Simulation summary

Formula  System  Method  Remark  Result
polar Pca2₁ phase of ZrO₂ with 3.12 cat.% Ta and N on 1.56% of anion sites  fully relaxed, one Zr₃₁TaO₆₃N SQS, uniform shift-across (SA) switching path through Pbcm, O passing through the cation planes  r²SCAN  the same calculation in r2SCAN+rVV10 missed its lab check; real films switch at far lower fields  theoretical intrinsic coercivity from the steepest slope of the polarization-reversal path, forward 14.7 MV/cm; intrinsic coercive field for backward switching, from the steepest slope of the energy path 14.4 MV/cm
reaction RhCl(CO)2(g) + Al(CH3)3(g) → Rh(s) + Al(CH3)2Cl(g) + 2 CO(g) + CH3(g)  -  RPBE//rev-vdW-DF2  this method missed its lab check, putting depositions too far uphill  E_elec(products) − E_elec(reactants) 1.31 eV; reaction Gibbs energy at 200 °C with all gaseous species at partial pressures of 1 bar -0.07 eV; reaction Gibbs energy at 300 °C with all gaseous species at partial pressures of 1 bar -0.32 eV; reaction Gibbs energy at 400 °C with all gaseous species at partial pressures of 1 bar -0.57 eV
HfO2 on Ga-terminated GaAs(001)  O atom (bonded to 4 Hf at 2.07 to 2.27 Å; 6.0 Å into the amorphous HfO2 from the interface) in a stack  HSE06 ΔSCF  atoms' shifts narrowly missed their lab check; one small model of the interface  O 1s core-electron binding energy shift (ΔCEBE), with the a-HfO₂ interior average set to zero 0.59 eV
isolated Mo_ad on Cu(110) (biaxial tension, ε = 3%)  -  RPBE  not checked against measurements; the adatom is metastable, as it's lower once it enters or rearranges the surface  activation energy for adatom hopping along the easiest direction 0.146 eV; adatom migration barrier for hopping in the second most favorable direction 1.209 eV; activation barrier for atomic exchange between the adatom and the surface layer 0.170 eV
reduced-density amorphous InGaZnO₄ (ρ = 5.24 g cm⁻³)  O atom (bonded to 2 Ga and 1 Zn; 3.06 Å from the defect) at interstitial H (charge -1; as a hydroxyl; nearest metals Zn at 2.4 Å, In at 2.7 Å, Zn at 2.8 Å, In at 2.9 Å and In at 2.9 Å)  LAK on r2SCAN geometries  such values missed their lab check; a learned potential made the glass; it may ionize in a larger cell; metals trap two of the electrons, and in HSE06 such forms are almost never as stable as charge +1; the sign means little, as η is near 1  C_Q (e²qQ/h) of ¹⁷O 5.32 MHz
Zr-doped Pca21 HfO₂, 25% of cation sites, with (010)-layered dopants occupying adjacent cation planes in sequence  zero stress, Hf₂₄Zr₈O₆₄ supercell, homogeneous switching via Pbcm with O atoms crossing the cation planes  PBEsol  not checked against measurements  ΔEsw (switching barrier) 161.7 meV per formula unit; energy of the polarization-reversed state with respect to the starting state, for a fixed dopant arrangement -0.1 meV per formula unit; Ps = ΔP/2 along the c axis 67.3 μC/cm2
gas-phase reaction BMe → B + Me  -  CCSD(T)//PBE0-D3(BJ)  not checked against measurements  BDE at 298 K 376.1 kJ mol⁻¹
a-Si₃N₄ with an areal density of 4.3 per nm² for NH₂ and 4.3 per nm² for NH  inhibitor layer of butylamine (bound by BuNH2 → C4H11N*), 1.16 nm² periodic slab, molecular surface concentration 0.9 nm⁻²  r2SCAN+rVV10  one patch of a glass that a learned potential made; sensitive to the site; the slab has a lower form  mean interatomic distance of the N-Si bonds to the surface 1.91 Å; mean Q_Bader of a molecule's largest adsorbed fragment 0.02 e; inhibitor-induced change in the dipole moment of the cell, relative to the uninhibited surface, positive if its positive end points away from the surface 0.20 e Å
methylated a-SiO₂ slab modeling SiOCH, bearing 2.8 Si-CH₃ groups and 1.4 OH groups per nm²  reaction O-H* + Ru(chd)(CO)3 → O-Ru(CO)3(chd·H)* (Ru(chd)(CO)3 = tricarbonyl(1,3-cyclohexadiene)ruthenium) at a full inhibitor layer of butylphosphonic acid (bound by BuPO3H2 + OH* → PC4H10O3* + H2O; 0.7 per nm²), 1.45 nm² supercell  optB88-vdW//r2SCAN+rVV10  not checked against measurements; one patch of a glass that a learned potential made; the slab may have a lower form  ΔEr for forming the adsorbed products from the non-interacting reactants 1.48 eV
H/Si(001)-(2×1) with unrebonded SB-type steps  reaction SiH3(g) + H* → SiH4(g) (abstraction by a radical) at a surface Si atom at a step's edge, 4.73 nm² surface cell  rev-vdW-DF2//r2SCAN+rVV10  not checked against measurements  overall reaction energy, from separated reactants to separated products -0.55 eV; reaction energy excluding product desorption (separated reactants to adsorbed products) -0.76 eV; energy of desorption of the gaseous product 0.22 eV
PH₂ adsorbate on Si-terminated RhSi(011) with the MnP structure (lattice axes b < a < c)  -  rev-vdW-DF2  -  minimum adsorbate–surface P–Rh distance 2.30 Å; longest phosphorus-hydrogen bond length in the adsorbate 1.43 Å
P21/c monoclinic phase of Hf₀.₅Zr₀.₅O₂ with Si dopants occupying 6.25% of cation sites  -3% biaxial strain relative to the polar phase's (001) plane, lowest-energy orientation for this phase, one Hf₁₅Zr₁₅Si₂O₆₄ SQS cell  r²SCAN  not checked against measurements; the monoclinic phase is strongly distorted  calculated bandgap (counting any defect levels) 4.6 eV